Simulation summary

compound & symmetry & functional & bulk modulus [GPa] \\
\hline
AgTaS$_{3}$ & Cmcm & r²SCAN & 93 \\
H$_{2}$Si$_{2}$O$_{3}$ & R-3 & r2SCAN+rVV10 & 14 \\
Mg$_{4}$Pd$_{2}$InGa & P-6m2 & r²SCAN & 77 \\
PuNi3-type ThFe3 & R-3m & r²SCAN & 108 \\
Hf$_{2}$Fe$_{9}$Al$_{8}$ & R-3m & r²SCAN & 125 \\
SrCo$_{2}$Ga$_{2}$ & I4/mmm & r²SCAN & 56 \\
MgTaPt6 & P4/mmm & r²SCAN & 238 \\
RhPtZn6 & Pmm2 & r²SCAN & 142 \\